Calculated properties

[GGA-PBE] tetragonal Ge2 N4 Si1 (space group No. 122), neutral silicon vacancy, 28-atom supercell: total magnetic moment per cell = 4.001 Bohr magnetons, largest single-site spin moment (m_max) = 0.486 Bohr magnetons
[GGA-PBE] monoclinic Al5 N6 Sc1 (space group No. 8), neutral nitrogen vacancy (site 2 of 6), 36-atom supercell: total magnetic moment per cell = 1 Bohr magnetons, largest single-site spin moment (m_max) = 0.238 Bohr magnetons
[optB88-vdW] galena (PbS) (space group No. 225), neutral sulfur vacancy, 32-atom supercell (remark: doubtful: the moment doesn't fit the electron count, so bands are partly filled on this k-mesh): total magnetic moment per cell = 0.563 Bohr magnetons, largest single-site spin moment (m_max) = 0.024 Bohr magnetons
[r²SCAN] orthorhombic Al1 In1 N4 Sc2 (space group No. 25), substitutional cadmium impurity at the aluminum site, substitution level 1/4 (remark: doubtful: the moment doesn't fit the electron count, so bands are partly filled on this k-mesh): total magnetic moment per cell = 0.636 Bohr magnetons, largest single-site spin moment (m_max) = 0.085 Bohr magnetons
[r²SCAN] CrSi2 (space group P6422), P substituting for Si, 1 in 18: total magnetic moment per cell = 1.001 Bohr magnetons, largest single-site spin moment (m_max) = 0.640 Bohr magnetons
[GGA-PBEsol] alpha-Li3AlH6, substitutional germanium impurity at the aluminum site (site 2 of 2), substitution level 1/4 (remark: doubtful): total magnetic moment per cell = 0.333 Bohr magnetons, largest single-site spin moment (m_max) = 0.057 Bohr magnetons
[vdW-DF-cx] hexagonal Mo3 Te8 W1 (space group No. 187), neutral tellurium vacancy (site 1 of 4), 36-atom supercell: total magnetic moment per cell = 2 Bohr magnetons, largest single-site spin moment (m_max) = 0.597 Bohr magnetons
[DFT-LDA] trigonal Rb2 S1 Te1 (space group No. 143), substitutional bismuth impurity at the tellurium site (site 3 of 3), substitution level 1/9: total magnetic moment per cell = 1 Bohr magnetons, largest single-site spin moment (m_max) = 0.666 Bohr magnetons
[rSCAN] cubic Ge3 N4 (space group No. 220), substitutional carbon impurity at the nitrogen site, substitution level 1/16: total magnetic moment per cell = 1 Bohr magnetons, largest single-site spin moment (m_max) = 0.267 Bohr magnetons
[DFT-LDA] HfZrN2Cl2 (space group R3m), neutral N vacancy (next to 1 Hf and 3 Zr), 24-atom cell (remark: doubtful): total magnetic moment per cell = 0.001 Bohr magnetons, largest single-site spin moment (m_max) = 0.000 Bohr magnetons
[r²SCAN+rVV10] trigonal Al1 In2 N3 (space group No. 156), neutral indium vacancy (site 3 of 4), 36-atom supercell: total magnetic moment per cell = 3 Bohr magnetons, largest single-site spin moment (m_max) = 0.632 Bohr magnetons
[GGA-PBEsol] trigonal Mg1 O2 Zn1 (space group No. 156), neutral magnesium vacancy, 36-atom supercell: total magnetic moment per cell = 1.999 Bohr magnetons, largest single-site spin moment (m_max) = 0.250 Bohr magnetons
[HSE] 2H-MoTe2, substitutional iron impurity at the molybdenum site, substitution level 1/8: total magnetic moment per cell = 2 Bohr magnetons, largest single-site spin moment (m_max) = 3.257 Bohr magnetons
[GGA-PBE] rhombohedral Al4 P3 Sb1 (space group No. 160), substitutional germanium impurity at the phosphorus site (site 1 of 3), substitution level 1/12 (remark: doubtful): total magnetic moment per cell = 0.015 Bohr magnetons, largest single-site spin moment (m_max) = 0.001 Bohr magnetons
[r²SCAN] orthorhombic Ga1 In1 P2 (space group No. 31), neutral gallium-on-phosphorus antisite defect (next to 3 Ga and 1 In), 32-atom simulation cell, -2.25% equibiaxial strain parallel to (001) (remark: doubtful): total magnetic moment per cell = 0.224 Bohr magnetons, largest single-site spin moment (m_max) = 0.022 Bohr magnetons
[r²SCAN+D3(BJ)-ATM] rhombohedral Al1 Ga3 In1 P5 (space group No. 160), neutral phosphorus vacancy (site 3 of 5), 40-atom supercell (remark: doubtful): total magnetic moment per cell = 1 Bohr magnetons